Calculated properties

formula & space group & system & theory & remark & result \\
\hline
bare NiSi(010), in the setting Pnma, whose b is the shortest axis & - & recoil ejection of Ni from the surface, one trajectory following a 7.637 eV push of Ni directly away from the surface along its normal, 3 Ni-Ni and 4 Ni-Si bonds holding it, 0.03 Å beneath the uppermost atom, 1.13 nm² cell at 0 K & r²SCAN molecular dynamics & - & gain in potential energy (at 109.9 fs) 5.79 eV; gain in potential energy (at 141.7 fs) 6.09 eV; gain in potential energy (at 185.42 fs) 6.25 eV \\
V_O–NH complex near the m-HfO2(001)/a-SiO2 interface & - & distance from interface 1 into the amorphous SiO2: 6.2 Å & r2SCAN meta-GGA & one site in one model; includes a wider rearrangement of the stack; not checked against measurements & binding energy (positive if bound) relative to a free NH radical (Fermi level at the VBM of monoclinic HfO2) 2.98 eV \\
α-cristobalite SiO2(101) with 4.9 single silanols per nm² & - & gain peak (mostly the antisymmetric C-H stretch of CH3 bonded to C) in the infrared difference spectrum (after less before, reacting groups only, field normal to the surface, 20 cm-1 line width) of the step O-HfCl3* + iPrOH → O-HfCl2(OiPr)* + HCl (earlier: HfCl4 binds at O-H and loses Cl as HCl), 1.6 nm² cell & r²SCAN+rVV10 & such values missed their lab check in r2SCAN+rVV10; the product may have lower forms & harmonic wavenumber 3103 cm-1 \\
amorphous InGaZnO4 with a low mass density of 4.75 g cm⁻³ & - & Ga atom (neighbours O at 1.89, 1.89 and 1.91 Å; H at 1.56 Å; nearest metal Ga at 2.78 Å; 1.56 Å from the defect) at an O vacancy holding one H (charge 0; as H on metal; the missing O was bonded to 1 Ga and 2 Zn; nearest metals Ga at 1.7 Å, Zn at 2.8 Å, Zn at 2.8 Å, In at 3.0 Å and In at 3.6 Å) & HSE06 on r²SCAN geometries & a learned potential made the glass; this form is never the stable one in HSE06 & net s spin on the atom (in its PAW sphere) 0.001 electrons; net p spin on the atom (in its PAW sphere) 0.002 electrons; net d spin on the atom (in its PAW sphere) 0.001 electrons \\
Cu2Al3 & P-3m1 & free-standing 0.78 nm thick (10-10) film, 7 atomic layers, both faces Al-terminated, 300 K, current along [1-210] & RPBE on rescaled r²SCAN geometries & not checked against measurements & ballistic conductance per width (Fermi level shifted by -0.2 eV) 7.82 G₀/nm; ballistic conductance per width (Fermi level shifted by -0.1 eV) 8.51 G₀/nm; ballistic conductance per width (Fermi level shifted by +0.1 eV) 8.98 G₀/nm; ballistic conductance per width (Fermi level shifted by +0.2 eV) 7.93 G₀/nm \\
amorphous In-Ga-Zn-O (In:Ga:Zn = 1:3:6) & - & O atom (neighbours Ga at 1.94 Å (which has 4 O), Zn at 2.00 Å (5 O), Zn at 2.03 Å (4 O), In at 2.17 Å (5 O); 2.52 Å from the defect) at an O vacancy (charge +2; the missing O was bonded to 1 In, 1 Ga and 2 Zn; nearest metals Ga at 2.2 Å, Zn at 2.2 Å, Zn at 2.3 Å, In at 2.5 Å and Zn at 2.9 Å) & r²SCAN ΔSCF & not checked against measurements; a learned potential made the glass; without the cell's charged background, about 0.2 eV higher per unit of positive charge & core-level O 1s binding-energy shift (relative to its element's mean in the defect-free film) 0.87 eV \\
metal-ferroelectric-metal stack of (001)-oriented P4mm BaTiO3 and Fe(001) electrodes at zero bias & - & 16 cation planes thick, ending in TiO2 below and BaO above, bcc Fe strained to fit the film, abrupt single-domain model, polarized away from the top interface, reached by spontaneous reversal from the opposite polarity & RPBE on r²SCAN+rVV10 geometries & the same calculation in HSE06 missed its lab check; carriers spilled into the film in r2SCAN+rVV10, so barriers and fields reflect a pinned band edge, not the interface & electron barrier (interface that the polarization points away from) -0.11 eV; electron barrier (interface that the polarization points toward) -0.16 eV; hole barrier (interface that the polarization points away from) 2.02 eV; hole barrier (interface that the polarization points toward) 2.07 eV \\
bixbyite In2O3 & Ia-3 & Hf on In's site next to interstitial F, charge +1, spin 1/2, on the In site with 6 O at a mean 2.19 Å, about C1 symmetry, nucleus: Hf with 1 F at 2.07 Å and 6 O at 2.07 to 2.17 Å, part of the defect, 2.12 Å from the atom with the most spin & DD-PBE0 on HSE06 geometries & a lower, rearranged state exists; the isotropic part lacks core polarization & isotropic ¹⁷⁷Hf hyperfine coupling a -15.2 MHz; axial ¹⁷⁷Hf hyperfine coupling b (A∥ = a + 2b) 0.50 MHz \\
cubic ordered Mg0.125Zn0.875Se & F-43m & Gd_Mg, ordered phase of the alloy & DD-RSH-CAM & this method missed its lab check & highest stable charge 1 e; lowest stable charge 0.00 e \\
polar orthorhombic (Pca21) HfO2 with Sr on 3.12% of the cation sites and W on 3.12% of the cation sites & - & stress-free, one quasi-random Hf30SrWO64 cell, uniform polarization reversal through the tetragonal structure & GGA-PBEsol & not checked against measurements; probably an upper bound; the tetragonal structure is distorted & switching barrier 60.1 meV per formula unit \\
HfO2 & Pca21 & Mg on Hf's site next to N on O's site, charge +2, spin 1/2, on the O site with 3 Hf at a mean 2.10 Å, about C1 symmetry, nucleus: Mg with 6 O at 1.93 to 2.36 Å and 1 N at 2.29 Å, part of the defect, 2.29 Å from the atom with the most spin & PBEsol on HSE06 geometries & the electron may be partly the host's own; the isotropic part lacks core polarization & isotropic ²⁵Mg hyperfine coupling a 1.00 MHz; axial ²⁵Mg hyperfine coupling b (A∥ = a + 2b) 0.20 MHz \\
a free-standing (100) film of 6 cation layers cut from cubic (fluorite, Fm-3m) CeO2 & - & at -2% biaxial strain, bare & one-shot HSE06 on r²SCAN+rVV10 orbitals and geometries & this method missed its lab check; the k-mesh can miss a band edge & ionisation energy (from the bulk band edge, mean of both faces) 8.21 eV \\
[In(C5H8NO2)(H2O)4]²⁺(aq) & - & octahedral, singlet, ligand bound by 1 amine N and 1 carboxyl O; ligand, in any protonation state: L-prolinate & B3LYP-D4/C-PCM with no outer waters & - & bond length from In to the ligand's carboxyl O 2.132 Å; bond length from In to the ligand's amine N 2.229 Å; shortest bond length from In to water 2.211 Å; longest bond length from In to water 2.243 Å \\
cubic AuAl2 & Fm-3m & self-supporting film (orientation (110), thickness 1.06 nm), 5-atomic-layer film with current flowing along [1-10] at 300 K & PBEsol + non-self-consistent spin-orbit coupling on rescaled r²SCAN geometries & not checked against measurements & ballistic conductance per width (Fermi level shifted by -0.2 eV) 8.68 G₀/nm; ballistic conductance per width (Fermi level shifted by -0.1 eV) 9.03 G₀/nm; ballistic conductance per width (Fermi level shifted by +0.1 eV) 7.65 G₀/nm; ballistic conductance per width (Fermi level shifted by +0.2 eV) 7.45 G₀/nm \\
wurtzite GaN & P63mc & Ir on Ga's site, charge +1, spin 1/2, about Cs symmetry, nucleus: Ga with 4 N at 1.93 to 1.94 Å, 3.26 Å from the atom with the most spin, mean of 2 alike & HSE06 hybrid DFT & - & quadrupole coupling eQVzz/h of ⁶⁹Ga 9.16 MHz; field-gradient asymmetry η 0.51; net spin on the atom (in its Voronoi cell) 0.013 electrons; net s spin on the atom (in its PAW sphere) 0.002 electrons; net p spin on the atom (in its PAW sphere) 0.003 electrons; net d spin on the atom (in its PAW sphere) 0.006 electrons \\
HfZrO4 & Pc & Al on Hf's site next to Y on Zr's site, polar orthorhombic phase, Hf and Zr in alternate (001) planes, charge -2, atom: Y with 8 O at 2.13 to 3.04 Å, part of the defect & HSE06 ΔSCF on r²SCAN geometries & such values missed their lab check, which had only other elements & core-level Y 3d binding-energy shift (relative to Y on Hf's site at charge -1) -0.03 eV \\
the reaction Al(Me-amd)(C2H5)2* → Al(C2H5)2* + Me-amd* on Al/Ru-terminated RuAl(110) & - & Me-amd: N,N'-dimethylacetamidinate & harmonic transition-state theory on RPBE//rev-vdW-DF2 & - & log10 of the backward rate constant in s⁻¹ (300 °C, per site at unit coverages) 5.2; log10 of the reaction probability per collision from the gas (300 °C) -11.2 \\
the reaction Co(acac)2(g) + 16/3 O3(g) → Co(s) + 10 CO2(g) + 7 H2(g) & - & acac: acetylacetonate & ωB97M(2) with measured sublimation enthalpies & the same calculation in ωB97M-V missed its lab check & reaction enthalpy at 298 K -42.09 eV \\
C54-TiSi2(001), restructured from the clean surface, after adsorbing 15.3 N per nm² & - & reaction N(g) → N(surface), 1.57 nm^2 surface supercell & r²SCAN+rVV10 & not checked against measurements; a rebuilt layer, which a real surface needn't reach & mean reaction energy (from zero up to this coverage) -6.52 eV \\
reaction Hf(cyclo[CCHCHCHCH])(CH3)2(Cp)* → Hf(CH3)2(Cp)* + cyclo[CCHCHCHCH]* on Hf/N-terminated HfN(100) & - & - & rev-vdW-DF2 & this method puts whole depositions too far uphill & reaction energy (each species adsorbed separately) 0.36 eV \\
N_O point defect near the interface of SiO2 on Si3N4 & - & z = 0.3 Å into a-Si3N4 (z = 0 at interface 2), bonding neighbors: 2 Si & HSE06 hybrid DFT & one site in one model; this method missed its lab check & effective correlation energy U (charge 0) 0.99 eV \\
amorphous In-Ga-Zn oxide (In:Ga:Zn = 2:1:1) & - & O atom (bonded to 1 In and 3 Zn at 1.89 to 2.25 Å), defect-free, quenched sample 8 & r2SCAN meta-GGA & such values missed their lab check; a learned potential made the glass & quadrupole coupling C_Q of ¹⁷O 1.42 MHz; field-gradient asymmetry η 0.36 \\
alpha-Al2O3 & - & Na_Al, charge -1, spin 1/2, about C1 symmetry, nucleus: Na with 6 O at 2.04 to 2.25 Å, part of the defect, 2.1 Å from the atom with the most spin & r²SCAN on HSE06 geometries & - & quadrupole coupling eQVzz/h of ²³Na 5.42 MHz; net spin on the atom (in its Voronoi cell) 0.011 electrons \\
a free-standing (0001) film of 7 cation layers cut from wurtzite (P63mc) AlN & - & 2×2 cell, with 3 × (OH⁻ added on the positive face and H⁺ added on the negative face), doped with 1 La for Al per 33 Å² cell, dopants in the outermost cation layer at the polarization's negative face & r²SCAN+rVV10 & not checked against measurements; includes a lasting rearrangement of the host & mean change on doping in the bond vectors of cation layer 1 (counted from the polarization's positive face) 0.00 Å; mean change on doping in the bond vectors of cation layer 2 (counted from the polarization's positive face) 0.00 Å; mean change on doping in the bond vectors of cation layer 3 (counted from the polarization's positive face) 0.00 Å; mean change on doping in the bond vectors of cation layer 4 (counted from the polarization's positive face) 0.00 Å; mean change on doping in the bond vectors of cation layer 5 (counted from the polarization's positive face) 0.01 Å; mean change on doping in the bond vectors of cation layer 6 (counted from the polarization's positive face) 0.04 Å \\
the reaction Ni(CO)4(g) + 2 Si2H6(g) → NiSi2(s) + 4 CO(g) + 2 H2(g) + 2 SiH4(g) & - & - & ωB97M-V with measured sublimation enthalpies and rev-vdW-DF2's formation energy of the solid & this method missed its lab check & reaction enthalpy at 298 K -0.98 eV \\
amorphous Ga-Zn oxide (Ga:Zn = 5:1) & - & O atom (bonded to 3 Ga; 3.00 Å from the defect) at interstitial H (charge +1; as a hydroxyl; nearest metals Ga at 2.4 Å, Ga at 2.4 Å, Ga at 2.8 Å, Ga at 3.0 Å and Ga at 3.1 Å) & HSE06 on r²SCAN geometries & such values missed their lab check; a learned potential made the glass & quadrupole coupling C_Q of ¹⁷O 4.22 MHz \\
S on Sb's site in free-standing monolayer antimonene (buckled honeycomb) & - & - & HSE06 hybrid DFT & such sites, shapes and spins missed their lab check & net spin moment (charge -1) 0.0 μB; distance from the S atom to its nearest neighbour, Sb (charge -1) 2.46 Å; Bader charge of the S atom (charge -1) -0.82 e \\
interstitial C near the interface of SiO2 on 4H-SiC(11-20) & - & 2.5 Å into the amorphous SiO2 from interface 2, bonded to 2 O + 1 Si at charge +2, bonded to 2 O + 1 Si at charge -2 & HSE06 hybrid DFT & one site in one model & net spin moment (charge state 0) 0.00 μB; length of the C atom's shortest bond, to O (charge state 0) 1.190 Å; intrinsic atomic orbital (IAO) charge of the C atom (charge state 0) 0.28 e \\
the reaction Ti(N(CH3)2)4(g) + SiH3CH3(g) → TiSi(s) + 4 CH3NCH2(g) + 3 H2(g) + CH4(g) & - & - & CCSD(T) with measured sublimation enthalpies and rev-vdW-DF2's formation energy of the solid & - & reaction enthalpy at 298 K 3.94 eV \\
an O vacancy near the interface of HfO2/SiO2 on Si(001) & - & 0.8 Å into the amorphous SiO2 from interface 3, the second interface of SiO2 with HfO2, at a site bonded to 2 Hf + 1 Si & HSE06 hybrid DFT & one site in one model; a metastable level; not converged with the cell's size; this method missed its lab check; includes rebonding & vertical level above valence band of Si (charge +2 to +1) 1.71 eV; relaxation energy after the vertical transition (charge +2 to +1) 1.20 eV; mass-weighted displacement ΔQ between the charge states (+2/+1) 6.1 amu^½ Å \\
surface step MoCl4* + Si* → MoCl3* + SiCl* on the Si-terminated tetragonal MoSi2(112) surface carrying 16.9 preadsorbed Si per nm² & - & cell cross-section 1.24 nm^2 & harmonic transition-state theory on r²SCAN+rVV10//rev-vdW-DF2 & the same calculation in rev-vdW-DF2 missed its lab check on clean surfaces' barriers; the surface itself rearranges; the layer rearranges into a lower form than its reference; the layer has a lower arrangement that the search missed; may be too fast, as any rise to the separated fragments isn't counted & log10 of the forward rate constant in s⁻¹ (200 °C, per site at unit coverages) 9.1; log10 of the forward rate constant in s⁻¹ (300 °C, per site at unit coverages) 9.8; log10 of the forward rate constant in s⁻¹ (400 °C, per site at unit coverages) 10.4 \\
reaction Al(Me-amd)I* → Al(Me-amd)* + I* on Al/Cu-terminated θ-CuAl2(101) & - & Me-amd: N,N'-dimethylacetamidinate & r²SCAN+rVV10//rev-vdW-DF2 & this method puts whole depositions too far uphill & reaction energy (each species adsorbed separately) -0.24 eV \\